diamond cubic Si, Sn_Si–C_i center, charge +1, spin 1/2, about Cs symmetry, nucleus: Si with 4 Si at 2.31 to 2.36 Å, 3.39 Å from the atom with the most spin, mean of 2 alike | hybrid DFT (HSE06) (remark: sensitive to the k-mesh; rough, as it's sensitive to the k-mesh; the isotropic part lacks core polarization) | isotropic hyperfine constant a(²⁹Si): -37.2 MHz | anisotropic HF interaction constant b for ²⁹Si (defined by A∥ = a + 2b): -5.73 MHz